{"formula": "Fr3KBr4", "sg": "Cmmm", "case": "+1.5% uniaxial strain along [010]", "xc": "v2-sregTM", "remark": "doubtful", "directionally averaged hole effective mass (harmonic mean) [m_e]": 1.530}
{"formula": "SrCu3Ge4O12", "sg": "Im-3", "xc": "DFT (r2SCAN)", "remark": "doubtful", "directionally averaged hole effective mass (harmonic mean) [m_e]": 4.352}
{"formula": "TeAsI", "sg": "C2/m, #12", "xc": "MGGAC", "directionally averaged hole effective mass (harmonic mean) [m_e]": 1.016}
{"formula": "GeSn3O8", "sg": "P2/m", "xc": "DFT (PBEsol)", "directionally averaged hole effective mass (harmonic mean) [m_e]": 1.438}
{"formula": "RbLiZnTe2", "sg": "I-4m2, #119", "case": "using the KLiZnTe2 cell parameters", "xc": "DFT (PBEsol)", "remark": "doubtful", "directionally averaged hole effective mass (harmonic mean) [m_e]": 0.763}
{"formula": "Ca2MgSi2S7", "sg": "P-421m, #113", "xc": "DFT (r2SCAN)", "directionally averaged hole effective mass (harmonic mean) [m_e]": 2.912, "median optical transition energy [eV]": 7.158}
{"formula": "Ca2SnO4", "sg": "Pbam, #55", "case": "biaxially strained by +1.5% in the (010) plane", "xc": "DFT (PBEsol)", "remark": "doubtful", "directionally averaged hole effective mass (harmonic mean) [m_e]": 1.905}
{"formula": "Al2Se3S2", "sg": "Cm, #8", "xc": "PBEsol+D3", "directionally averaged hole effective mass (harmonic mean) [m_e]": 2.163}
{"formula": "Sr2CaB2Se6", "sg": "C2/m, #12", "xc": "DFT (r2SCAN)", "directionally averaged hole effective mass (harmonic mean) [m_e]": 0.592}
{"formula": "Si2C3", "sg": "C2/m", "case": "+1% uniaxial strain along [100]", "xc": "DFT (PBEsol)", "directionally averaged hole effective mass (harmonic mean) [m_e]": 0.420, "E(ε) − E(0) [meV atom⁻¹]": 1.195, "uniaxial stress σ (positive in tension) [GPa]": 3.955}
{"formula": "HgZn2Te3", "sg": "Cc, #9", "xc": "DFT (PBEsol)", "directionally averaged hole effective mass (harmonic mean) [m_e]": 0.110}
{"formula": "Sn2MgO3", "sg": "Pmn21, #31", "xc": "rev-vdW-DF2", "directionally averaged hole effective mass (harmonic mean) [m_e]": 0.551}
{"formula": "AuGaGeSe4", "sg": "I-4", "xc": "DFT (PBEsol)", "directionally averaged hole effective mass (harmonic mean) [m_e]": 0.163, "GH [GPa]": 21.26, "VRH Young's modulus [GPa]": 54.06, "elastic modulus C11 [GPa]": 55.73, "elastic modulus C12 [GPa]": 27.76}
{"formula": "ordered Sn1.5GeSi0.5N4", "sg": "R3m, #160", "xc": "BEEF-vdW", "directionally averaged hole effective mass (harmonic mean) [m_e]": 0.689}
{"formula": "Tl3WO3F3", "sg": "R3", "case": "at 8 GPa", "xc": "TASK", "directionally averaged hole effective mass (harmonic mean) [m_e]": 1.761}
{"formula": "Rb2PbHfSe4", "sg": "P2/m, #10", "xc": "SCAN+rVV10", "directionally averaged hole effective mass (harmonic mean) [m_e]": 0.366}
{"formula": "MgSnO3", "sg": "P4mm, #99", "case": "using the MgTiO3 cell parameters", "xc": "rev-vdW-DF2", "remark": "doubtful", "directionally averaged hole effective mass (harmonic mean) [m_e]": 2.183}
{"formula": "ordered Mg0.125Zn0.875O", "sg": "Cm, #8", "case": "biaxially strained by -1.6% in the (100) plane", "xc": "DFT (PBEsol)", "directionally averaged hole effective mass (harmonic mean) [m_e]": 0.580, "E(ε) − E(0) [meV atom⁻¹]": 3.378, "direction-averaged in-plane stress σip (positive for tension) [GPa]": -2.731}
{"formula": "Ba5BiPO2", "sg": "Cm, #8", "xc": "DFT (r2SCAN)", "remark": "doubtful", "directionally averaged hole effective mass (harmonic mean) [m_e]": 1.138}
{"formula": "C8H26Al2N4", "sg": "P-1, #2", "case": "under 4.5 GPa", "xc": "GLLB-SC", "directionally averaged hole effective mass (harmonic mean) [m_e]": 3.389}
{"formula": "BiAlB2O6", "sg": "C2", "case": "+1.12% shear strain between [100] and [010]", "xc": "DFT (PBEsol)", "remark": "doubtful", "directionally averaged hole effective mass (harmonic mean) [m_e]": 2.017}
{"formula": "Cs3VO4", "sg": "Imm2, #44", "xc": "LAK", "remark": "doubtful", "directionally averaged hole effective mass (harmonic mean) [m_e]": 5.145}
{"formula": "Bi2SbGaS6", "sg": "R3m", "xc": "r2SCAN+D3(BJ)-ATM", "directionally averaged hole effective mass (harmonic mean) [m_e]": 1.280}
{"formula": "Ba2Sr4N3H3", "sg": "C2/m", "case": "+1.5% biaxial strain in the (010) plane, other dimensions held", "xc": "DFT (r2SCAN)", "remark": "doubtful", "directionally averaged hole effective mass (harmonic mean) [m_e]": 2.159}
{"formula": "CaP2O4", "sg": "I4/mmm", "xc": "DFT (r2SCAN)", "directionally averaged hole effective mass (harmonic mean) [m_e]": 0.615}
{"formula": "CaMgMo2N6", "sg": "P1, #1", "case": "biaxially strained by -1% in the (010) plane", "xc": "SCAN", "directionally averaged hole effective mass (harmonic mean) [m_e]": 1.196}
{"formula": "Au2ZnSiS3Se", "sg": "Cm, #8", "xc": "DFT (r2SCAN)", "directionally averaged hole effective mass (harmonic mean) [m_e]": 0.522, "median optical transition energy [eV]": 5.206}
{"formula": "Cs2TlCl5", "sg": "I4mm, #107", "xc": "LAK", "directionally averaged hole effective mass (harmonic mean) [m_e]": 2.084}
{"formula": "InBi3STe5", "sg": "Cm, #8", "xc": "DFT (LDA)", "directionally averaged hole effective mass (harmonic mean) [m_e]": 0.623}
{"formula": "Ba2UP2O10", "sg": "C2/m, #12", "xc": "HLE16", "remark": "doubtful", "directionally averaged hole effective mass (harmonic mean) [m_e]": 4.496}
{"formula": "double perovskite Ba2YSbO6", "sg": "Fm-3m, #225", "xc": "hybrid DFT (HSE06)", "remark": "doubtful", "directionally averaged hole effective mass (harmonic mean) [m_e]": 1.324}
{"formula": "C6H4Br2O2Se", "sg": "Pc", "case": "at 1 GPa", "xc": "rVV10", "remark": "doubtful", "directionally averaged hole effective mass (harmonic mean) [m_e]": 4.177}